BaAuGa2 (Cmcm), (001) surface, 10.8 Å film / DFT (PBEsol) / electron work function: 3.50 eV
Au₂AgCuIn₂ (P4̄m2) / DFT (r2SCAN) / DOS within ~0.4 eV of EF: 0.363 states/eV per atom
LiZnBO₃ (P1̄), Ge atom occupying a B lattice site (site 2 of 2), 1/8 substitution / optB88-vdW / total spin moment per cell: 1 μ_B / largest on-site spin moment: 0.425 μ_B
SrMg₂SnSi (I4mm), (100) surface, 6.9 Å thick film / DFT-LDA / DOS within ~0.2 eV of EF: 0.552 states/eV per atom
SrTe (P6₃/mmc) / DFT (PBEsol) / E_form: -1.67 eV per atom
TiPt₂S₂Se₄ (P3̄m1) / optB88-vdW / DOS within ~0.4 eV of EF: 0.361 states/eV per atom
PtPdAgGa (P4mm), neutral vacancy on the Ga sublattice, 32 atoms per supercell / r²SCAN+SOC / DOS within ~0.4 eV of EF: 0.268 states/eV per atom
HfZrTaS₆ (P312) / HSE06+D3(BJ) / DOS within ~0.2 eV of EF: 0.336 states/eV per atom